Calculated properties

At the GGA-PBEsol level, IrMnLiO₆ [P312] (remark: doubtful) shows a bulk elastic modulus of 68 GPa.
According to GGA-PBEsol, Al₃Ni₂CoZrHf₂ [Amm2] has a bulk elastic modulus of 155 GPa.
According to r2SCAN meta-GGA, InZnBa₂ [I4/mmm] has a bulk elastic modulus of 24 GPa.
At the GGA-PBEsol level, In₂ScN₃ [P3m1] shows a bulk elastic modulus of 140 GPa.
At the SevenNet-0 (machine-learned potential) level, Rh₃CoY₂B₄C₂ [C222] shows a bulk elastic modulus of 197 GPa.
At the GGA-PBEsol level, HgGePAs [Cc] shows a bulk elastic modulus of 68 GPa.
According to GGA-PBEsol, MoCa₂N₃ [P1̄] has a bulk elastic modulus of 98 GPa.
According to GGA-PBEsol, AlNiPtCo [R3m] has a bulk elastic modulus of 198 GPa.
At the PET-OMat-S (machine-learned potential) level, Sn₂AuPdNi₈ [P1̄] shows a bulk elastic modulus of 165 GPa.
According to GGA-PBEsol, Bi₃Hf [Cmcm] has a bulk elastic modulus of 69 GPa.
According to GGA-PBEsol, ordered Mg₀.₂Zn₀.₈Se [I4̄] has a bulk elastic modulus of 61 GPa.
At the PET-OMat-S (machine-learned potential) level, Pd₆Ge₂S [P6̄2m] shows a bulk elastic modulus of 140 GPa.
According to GGA-PBEsol, AgInSe2O8 [C2/m] has a bulk elastic modulus of 38 GPa.
At the MEAM (force field) level, Co4Ni3 [P63/m] shows a bulk elastic modulus of 205 GPa.
According to HSEsol, GaSc₂YC [P4/mmm] has a bulk elastic modulus of 104 GPa.
According to GGA-PBEsol, CuNiIrBa [R3m] has a bulk elastic modulus of 89 GPa.
According to r2SCAN meta-GGA, Sr₄CaCdP₂Bi₂ [P4/mmm] has a bulk elastic modulus of 36 GPa.
According to GGA-PBEsol, calcium ruthenium trioxide [R3̄c] has a bulk elastic modulus of 166 GPa.
At the EAM (force field) level, W₅Ta [C2/m] shows a bulk elastic modulus of 286 GPa.
According to MACE-MPA-0 (machine-learned potential), NiCoRuV [Pmmm] has a bulk elastic modulus of 248 GPa.
At the MACE-MPA-0 (machine-learned potential) level, BiSc₅ [Cmmm] shows a bulk elastic modulus of 55 GPa.
At the MACE-MPA-0 (machine-learned potential) level, NiCoRu [Pmm2] shows a bulk elastic modulus of 227 GPa.
According to PET-OMat-S (machine-learned potential), Ni₄Zr₃Si₂ [P6̄2m] has a bulk elastic modulus of 158 GPa.
According to WC, Al₂AuCuSe₄ [I4̄] has a bulk elastic modulus of 70 GPa.